[r2SCAN+U, at the ground state's structure] KGdOF2 in Pnma: estimated depth of Ce³⁺'s 5d level below the conduction band = 0.17 eV
[HSE06] AsCdRb in P63/mmc, #194: calculated least direct gap = 0.49 eV, calculated band gap with spin-orbit coupling = 0.38 eV
[r2SCAN+U] BaK2O16P4V2 in C2/m, #12: swelling on filling with Li = 1.7 %, mean voltage on filling with Li = 3.18 V, energy above rivals once filled with Li = 1 meV per atom, Li atoms taken up per formula unit = 2, mean binding energy of Li in the voids = 3.18 eV
[r2SCAN] Ba8K8Nb7ReS32 in Pm, #6: density = 3.32 g/cm³, energy above competing phases = 13 meV/atom, cohesive energy = 4.67 eV/atom
[r2SCAN+U] rocksalt manganese(II) oxide: density = 5.38 g/cm³, energy above competing phases = -60 meV/atom [measured: density = 5.45 g/cm³ (rocksalt)]
[r2SCAN] (051) AlFe4Sb2Ta3 surface in Imm2, #44, NSP calculation (remark: may be polar): surface energy = 2.38 J/m²
[r2SCAN] (01-18) N4TiVZr2 surface in R-3m, #166: work function = 2.34 eV
[an optimally tuned hybrid with spin-orbit coupling] Ca17O18Pb in P4/mmm, #123: calculated band gap = 3.39 eV
[r2SCAN] AsNb6S7 in P-6, #174: shear modulus = 54 GPa, Young's modulus = 137 GPa
[r2SCAN+rVV10] NiGa2Se4 in P-3m1: formation energy = -0.61 eV per atom
[r2SCAN for the defects, against the other code's G0W0 band edges] La2O2Se (lanthanum oxyselenide) in P-3m1, #164: p-type doping limit above G0W0's valence-band top = 0.56 eV, n-type doping limit below G0W0's conduction-band bottom = -0.36 eV
[r2SCAN] La2O2(SO4) (lanthanum oxysulfate) in C2/c, #15: net magnetic moment = 0.00 μB per atom
[r2SCAN] (100) Nb2O7Y2 surface in I41md, #109: surface energy = 1.17 J/m²
[r2SCAN] Hf4Ge2N3 in P63/mmc: formation energy = -1.30 eV per atom
[HSEsol] Ni8OSe15 in P1: net magnetic moment = 0.00 μB per atom
[r2SCAN+rVV10] KMgNaSe4Sn in P2/c, #13: bulk modulus = 43 GPa
[r2SCAN] Zr2FeAl3 in R-3m: largest atomic moment = 2.60 μB, magnetisation = 0.19 T, size of the spin polarisation at Fermi level = 23 %, lead of parallel spins over the best other order = 25 meV per magnetic atom
[r2SCAN] O32PtTi15 in P1, #1: formation energy = -3.14 eV per atom
[r2SCAN] Mo4O16SnZn3 in Cm, #8: net magnetic moment = 0.00 μB per atom
[r2SCAN] C7Ta8 in Fm-3m, #225: volume = 11.7 Å³ per atom
[r2SCAN+U] Ba3PdV4(PO4)8 in C2: volume = 13.4 Å³ per atom
[r2SCAN] Ni6IrCu in P-6m2: bulk modulus = 227 GPa
[DD-r2SCANH with spin-orbit coupling] MgCdTe2 in Cmmm: excess of the least direct gap over the band gap by DD-r2SCANH = 0.00 eV
[HSE06+D3] CaIn2Se4 in Fddd, #70: formation energy = -1.10 eV per atom
[r2SCAN] Mg3N2Ti4 in P63/mmc, #194: density = 3.51 g/cm³, energy above competing phases = 59 meV/atom, cohesive energy = 4.63 eV/atom, states at Fermi level = 0.54 per eV per atom
[HSE06] Ca2H2O2PtS2 in C2/m, #12: calculated band gap = 2.30 eV
[HSE06] CaO (quicklime) in P63/mmc, #194: formation energy = -2.93 eV per atom [measured: CaO (cubic, Fm-3m): formation enthalpy = -151.9 kcal/mol]
[r2SCAN+rVV10] Rb13Ag2P5 in P-3m1: density = 3.66 g/cm³, energy above competing phases = 4 meV/atom, cohesive energy = 2.09 eV/atom
[r2SCAN] (211) L12 Pd3Sn surface in Pm-3m, #221: work function = 4.53 eV
[r2SCAN+rVV10] Ba2C6PtZn in P-6m2, #187: net magnetic moment = 0.00 μB per atom
[r2SCAN] Mg3N2 in Pbcn, no spin: density = 2.88 g/cm³, cohesive energy = 3.78 eV/atom [measured: Mg3N2 (Ia-3): cohesive energy = 442.96 kcal/mol (enthalpy of atomisation at 298.15 K); Mg3N2 (cubic, Ia-3): density = 2.71 g/cm³ (298 K)]
[r2SCAN] Ca5NaNb6O19 in P21, #4: density = 4.46 g/cm³, energy above competing phases = 34 meV/atom, cohesive energy = 6.42 eV/atom, states at Fermi level = 0.15 per eV per atom